baddeleyite-type hafnium oxide, missing O atom neighboring a Zr atom occupying a Hf lattice site, charge +1, spin 1/2, on the O site with 3 Hf at a mean 2.08 Å, about C1 symmetry, nucleus: O with 3 Hf at 2.04 to 2.17 Å, 3.73 Å from the atom with the most spin by HSE06 hybrid DFT -> N_p↑ − N_p↓ in the atom's PAW sphere 0.006 electrons
corundum (alumina), Ag atom occupying an Al lattice site, charge +1, spin 1/2, about C1 symmetry, nucleus: O with 3 Al at 1.87 to 1.99 Å and 1 Ag at 1.97 Å, 1.97 Å from the atom with the most spin, mean of 2 alike by HSE06 hybrid DFT -> N_p↑ − N_p↓ in the atom's PAW sphere 0.040 electrons
β-Ga2O3 (C2/m), Fe on Ga's site next to Zn on Ga's site, charge 0, spin 2, on the Ga site with 4 O at a mean 1.84 Å and the Ga site with 6 O at a mean 2.00 Å, about C1 symmetry, nucleus: O with 3 Ga at 1.88 to 2.12 Å and 1 Fe at 1.99 Å, 1.99 Å from the atom with the most spin by HSE06 hybrid DFT -> N_p↑ − N_p↓ in the atom's PAW sphere 0.019 electrons